| crystal | symmetry | system | method | result |
|---|---|---|---|---|
| Ca2VO4 | Pbam | (010) surface, 13.7 Å film | HSE06 | magnetization M 0.14 μB/atom |
| indium aluminum nitride In$_4$AlN$_5$ | No. 8 | $\mathrm{Al_{i}}^{0}$, 30-site supercell, all Δμ = 0 relative to the elemental phases | r2SCAN | E$_{form}$ 3.13 eV |